Fe₂CoGe (F-43m), molybdenum-on-germanium substitution, substitution level 1/8
functional: r2SCAN+rVV10
remark: doubtful: it includes the strain energy of another functional's geometry
substitutional energy: 0.81 eV